Q: What does PBEsol give for Na2CuSnCl6 in R3?
A: The average volume per atom is 23.5 Å3/atom.

Q: What does AM05 give for CaHfPt2 in P4/mmm?
A: The average volume per atom is 19.5 Å3/atom.

Task: estimate the AM05 result for RhPdO2 in R-3m (-3% uniaxial strain along [11-20]).
Answer: average volume per atom 11.7 Å3/atom

Task: estimate the PET-OMat-S (machine-learned potential) result for CaScAu2Pb2 in P-3m1.
Answer: average volume per atom 24.8 Å3/atom

Task: estimate the SevenNet-0 (machine-learned potential) result for In2Ga2As3Sb in P3m1 (pressure: 2 GPa).
Answer: average volume per atom 27.2 Å3/atom

Task: estimate the r2SCANh+SOC result for Hg2BeSeTe2 in Imm2 (pressure: 3 GPa).
Answer: average volume per atom 26.8 Å3/atom

Task: estimate the r2SCAN result for ZrCoNiZn in F-43m (+1% axial strain in the [111] direction).
Answer: average volume per atom 13.7 Å3/atom

Task: estimate the r2SCAN+D3(BJ)-ATM result for SrCaO2 in I41/amd (+3% axial strain in the [110] direction).
Answer: average volume per atom 15.6 Å3/atom